{"formula": "CsI6MgV", "sg": "C2", "xc": "r2SCAN+U+rVV10", "sizes of spin moments (with spin-orbit coupling, V) [μB]": 2.02, "net spin moment (with spin-orbit coupling) [μB per formula unit]": 2.01}
{"formula": "Cu2LaO8Ra2Ta", "sg": "P4/mmm", "xc": "DFT (r2SCAN)", "sizes of spin moments (with spin-orbit coupling, Cu) [μB]": 0.50}